{"formula": "Ru2CoNi3Al6(0 1 0)", "sg": "Cmmm, #65", "case": "film thickness 18.7 Å", "xc": "PBE", "mean distance to the nearest neighbour [Å]": 2.486, "distance between the film's outermost nuclei [Å]": 16.77, "shortest distance between two atoms [Å]": 2.402}
{"formula": "beta-La(0 0 1)", "case": "film thickness 7.7 Å", "xc": "PBEsol", "surface energy [J/m2]": 0.8}
{"formula": "CoNiSi", "sg": "Pnma", "case": "(100) surface, 9.8 Å film", "xc": "PET-OMat-S (machine-learned potential)", "surface energy [J/m2]": 2.1}
{"formula": "CdF2", "case": "2D sheet", "xc": "PBE", "ionization energy [eV]": 8.8}